At the rev-vdW-DF2 level, Ir(CF3C(O)CC(CF3)O)(CO)2(a) → Ir(CO)2(a) + CF3C(O)CC(CF3)O(a) on iridium (211) (remark: this method puts whole depositions too far uphill) shows a reaction energy with each species adsorbed separately of -0.93 eV.
According to RPBE//rev-vdW-DF2, CH3CCH3(ads) → CH3CCH2(ads) + H(ads) on Al-terminated γ-TiAl(110) (remark: not checked against measurements) has a reaction energy with each species adsorbed separately of -0.11 eV.
At the RPBE//r2SCAN+rVV10 level, the etch step (*Si)2(*SiF)Si• + ClF3(g) → (*Si)2(*SiF)SiF + ClF2(g) (the dangling bond taking F from ClF3) on Si(100)-(2×1):F with one F on each dimer atom (surface area of 1.18 nm² per cell) (remark: not checked against measurements; other bonds change too) shows a ΔE_rxn (separated reactants → adsorbed products, before desorption) of -4.97 eV.
According to optB88-vdW//r2SCAN+rVV10, the reaction O-[C3H9Si]* + Mo(NMe2)4 → O-Mo(NMe2)3* + [C3H9Si]NMe2 (Mo(NMe2)4 = tetrakis(dimethylamido)molybdenum) at a full inhibitor layer of (dimethylamino)trimethylsilane (bound by SiMe3(NMe2) + H* → SiC3H9* + C2H7N; 2.8 per nm²), less one molecule per cell, on a-SiO2 with a surface OH coverage of 4.1 per nm² (A = 1.45 nm² per cell) (remark: not checked against measurements; one patch of a glass that a learned potential made; the slab has a lower form) has an energy of the adsorbed products relative to the separated reactants of 0.92 eV.
According to RPBE//rev-vdW-DF2, the reaction Al(Cp)* → Al* + (Cp)* on Al/Rh-terminated RhAl(110) (remark: this method puts whole depositions too far uphill) has a reaction energy with each species adsorbed separately of 1.34 eV.
According to optB88-vdW//rev-vdW-DF2, the elementary step cyclo[CCHCH2CH(O)CHCH]* + O* -> cyclo[CCHCHCH(O)CHCH]* + OH* on the Ru(10-15) surface (remark: not checked against measurements) has a reaction energy with each species adsorbed separately of -0.18 eV.
According to r2SCAN+rVV10//rev-vdW-DF2, the elementary step SiCl3I* → SiCl3* + I* at the Co/Si-terminated (100) surface of CoSi (remark: not checked against measurements; the slab's lower magnetic state isn't used) has a reaction energy with each species adsorbed separately of -1.41 eV.
According to rev-vdW-DF2, the surface reaction CH2OH(a) → CH2(a) + OH(a) over Si-terminated PtSi(011) (axes b < a < c) (remark: not checked against measurements) has a reaction energy with each species adsorbed separately of -1.05 eV.
At the RPBE//rev-vdW-DF2 level, the reaction Ni(CH2CHCH2)(Cp)* + H* → Ni(Cp)* + CH3CHCH2* on Si-terminated NiSi2(111) (remark: this method puts whole depositions too far uphill) shows a reaction energy with each species adsorbed separately of -1.31 eV.
At the r2SCAN+rVV10//rev-vdW-DF2 level, the reaction Ti(CH3CH(CH3)O)(NH2)* → Ti(CH3CH(CH3)O)(NH)* + H* on N/Ti-terminated TiN(100) (remark: this method puts whole depositions too far uphill) shows a reaction energy with each species adsorbed separately of 0.61 eV.
According to rev-vdW-DF2//r2SCAN+rVV10, the reaction HfCl4 → HfCl3* + Cl* (with further changes of bonds) on NiSi(010) (bare, space group Pnma, shortest axis b) (A = 1.13 nm² per cell) (remark: not checked against measurements; other bonds change too; the product is barely a minimum; the slab has a lower form) has an energy of the adsorbed products relative to the separated reactants of -1.31 eV.
At the RPBE//rev-vdW-DF2 level, the fragmentation of adsorbed CH3N(CH2)CH3 into N(CH3)2 and CH2 adspecies on Al-terminated Al3Ta(110) (remark: not checked against measurements) shows a reaction energy with each species adsorbed separately of -0.38 eV.
At the optB88-vdW//rev-vdW-DF2 level, the reaction H2* → 2 H* on Mo/Si-terminated tetragonal MoSi2(110) (remark: not checked against measurements) shows a reaction energy with each species adsorbed separately of 0.10 eV.
According to optB88-vdW//r2SCAN+rVV10, the reaction MoCl5 → MoCl5* (between the inhibitors) at a full inhibitor layer of butanal (bound by butanal → C4H7O* + ½ H2; 5.9 per nm²), less one molecule per cell, on bare Mo(110) slab (A = 1.54 nm² per cell) (remark: not checked against measurements; other bonds change too; the inhibitors move aside, over an unknown barrier) has an energy of the adsorbed products relative to the separated reactants of -1.59 eV.
According to rev-vdW-DF2//r2SCAN+rVV10, the reaction Cl* + H* → HCl(g) (recombinative desorption) at neighbouring atoms of two dimers in one row (Ge-Cl and Ge-H) on otherwise H-terminated Ge(001)-(2×1) with one C atom as the dimer partner of the first atom (A = 2.56 nm² per surface cell) (remark: not checked against measurements) has a ΔE_rxn (separated products) of 1.95 eV.
At the rev-vdW-DF2 on r2SCAN+rVV10 geometries level, the reaction Si-O + HCl → Si-Cl + H-O of one molecule with one Si-O bond in amorphous SiO2 network averaging 1/6 OH group per Si atom (model stoichiometry Si36O75H6) (for one 1.61 Å Si–O bond chosen for its low-energy transition state, attacked Si coordinated by 4 O, leaving O by 2 Si, Si–O–Si angle 140°) (remark: the same calculation in r2SCAN+rVV10 missed its lab check on reaction energies; the glass is a bond-switching model) shows an energy of reaction from the separated gas molecule and glass, negative when energetically favored of 0.44 eV.
According to r2SCAN+rVV10//rev-vdW-DF2, TaI2_ad + H_ad → TaI_ad + HI_ad on TaN(10-11) (ε phase, N-terminated) (remark: this method puts whole depositions too far uphill) has a reaction energy with each species adsorbed separately of 2.49 eV.
At the HSE06-D3(BJ)//r2SCAN+rVV10 with a CCSD(T) cluster correction level, the reaction Cl(g) + H* → HCl(g) (abstraction by a radical) at a surface Ge atom next to Si on Si(001)-(2×1)-H surface (A = 2.36 nm² per surface cell) (remark: not checked against measurements) shows an energy of reaction between isolated reactants and isolated products of -1.26 eV, a ΔE_rxn from the separated reactants to the adsorbed products, prior to desorption of -1.44 eV and an energy required to desorb the gaseous product of 0.19 eV.
According to rev-vdW-DF2, the reaction Al(CH3)3* → Al(CH3)2* + CH3* on Cu(111) (remark: this method puts whole depositions too far uphill) has a reaction energy with each species adsorbed separately of 0.06 eV.
At the r2SCAN+rVV10//rev-vdW-DF2 level, the surface reaction CpH_ads → Cp_ads + H_ads on CoSi2(111) with Si termination (remark: not checked against measurements) shows a reaction energy with each species adsorbed separately of 0.03 eV.
At the PBE0-D3(BJ) on r2SCAN+rVV10 geometries level, the reaction B-O + NH3 → B-NH2 + H-O of one molecule with one B-O bond in borophosphosilicate glass with a 3:2:14 molar ratio of boron to phosphorus to silicon (model composition Si28B6P4O75) (attack on B in one BO3 unit, breaking a representative 1.37 Å bond to the O that bridges 1 B and 1 Si at 138°) (remark: the same calculation in r2SCAN+rVV10 missed its lab check on reaction energies; the glass is a bond-switching model) shows an energy of reaction from the separated gas molecule and glass, negative when energetically favored of 0.27 eV.
According to r2SCAN+rVV10//rev-vdW-DF2, the reaction Al(CH3CH(CH2)CH3)(Cp)* → Al(Cp)* + CH3CH(CH2)CH3* on Al/Sc-terminated Al3Sc(111) (remark: this method puts whole depositions too far uphill) has a reaction energy with each species adsorbed separately of -0.22 eV.
According to RPBE//rev-vdW-DF2, the reaction Rh(acac)(cod)* → Rh(CH3C(O)CHC(CH2)O)(cod)* + H* on Rh(111) (acac: acetylacetonate, cod: 1,5-cyclooctadiene) (remark: this method puts whole depositions too far uphill) has a reaction energy with each species adsorbed separately of -0.17 eV.
According to PBE0-D3(BJ) on r2SCAN+rVV10 geometries, the reaction Hf-O + HF → Hf-F + H-O of one molecule with one Hf-O bond in amorphous HfO2 (at one 2.08 Å bond picked for a low transition state, with the attacked Hf bonded to 6 O, and the leaving O to 3 Hf at angles of 106° and 147° to the bond) (remark: the same calculation in r2SCAN+rVV10 missed its lab check on reaction energies; a learned potential made the glass; other bonds change too; the search is unsure in glasses with a metal; the molecule falls apart with no barrier; the attacked bond doesn't fully break) has an energy of reaction from the separated gas molecule and glass, negative when energetically favored of -1.00 eV.
At the r2SCAN+rVV10 level, the reaction Si-O + H2O → Si-OH + H-O of one molecule with one Si-O bond in amorphous HfSiO4 (at one 1.61 Å bond picked as typical, with the attacked Si bonded to 4 O, and the leaving O to 1 Si and 2 Hf at angles of 96° and 159° to the bond) (remark: this method missed its lab check on reaction energies; a learned potential made the glass; other bonds change too; the search is unsure in glasses with a metal; the attacked bond doesn't fully break) shows an energy of reaction from the separated gas molecule and glass, negative when energetically favored of -0.01 eV.
At the rev-vdW-DF2 level, the fragmentation of surface-bound SiH2CH3 into surface-bound CH3 and SiH2 on the Si-terminated (021) plane of C49-type TiSi2 (a shortest, b longest) (remark: not checked against measurements) shows a reaction energy with each species adsorbed separately of -0.01 eV.
According to HSE06-D3(BJ)//r2SCAN+rVV10, the etch step COF2(g) → COF (on 1 N and 1 Si) + F (on 1 Si) (COF2 breaking its C-F bond) on unpassivated β-Si3N4 (0001) surface (simulation cell of 1.50 nm²) (remark: not checked against measurements; the surface is metastable, as it has a lower form) has a reaction energy ΔE_r (product relative to isolated reactants) of -6.12 eV.
At the rev-vdW-DF2 level, BCl* dissociation to B* and Cl* on the W(110) surface (remark: not checked against measurements) shows a reaction energy with each species adsorbed separately of -0.56 eV.
According to rev-vdW-DF2, the reaction Al(CH3)(Cp)* → Al(Cp)* + CH3* on Al-terminated θ-CuAl2(001) (remark: this method puts whole depositions too far uphill; a bond is so stretched that an adsorbate may be little more than its pieces) has a reaction energy with each species adsorbed separately of 0.00 eV.
At the r2SCAN+rVV10//rev-vdW-DF2 level, the fragmentation of adsorbed Nb(CH3)3Cl2 into Nb(CH3)2Cl2 and CH3 adspecies on Si-terminated NbSi2(10-12) (remark: this method puts whole depositions too far uphill; the surface itself rearranges) shows a reaction energy with each species adsorbed separately of -1.71 eV.
At the optB88-vdW//r2SCAN+rVV10 level, the reaction C3H9OSi* + H2O → C3H10OSi + OH* at a full inhibitor layer of (dimethylamino)trimethylsilane (bound by SiMe3(NMe2) + H* → SiC3H9* + C2H7N; 2.7 per nm²) on a-Al2O3 with a surface OH coverage of 7.2 per nm² (A = 1.11 nm² per cell) (remark: r2SCAN+rVV10 missed its lab check on layers' densities and losses; one patch of a glass that a learned potential made; other bonds change too; the slab has a lower form) shows an energy of the adsorbed products relative to the separated reactants of -0.19 eV, a ΔE, separated reactants → separated products of 0.78 eV and an energy of desorption of the volatile product of 0.97 eV.
According to optB88-vdW//rev-vdW-DF2, the surface step Ru(CO)2(ads) → Ru(CO)(ads) + CO(ads) on CsCl-structured RuSi(110) with mixed Ru/Si termination (remark: this method puts whole depositions too far uphill) has a reaction energy with each species adsorbed separately of 0.41 eV.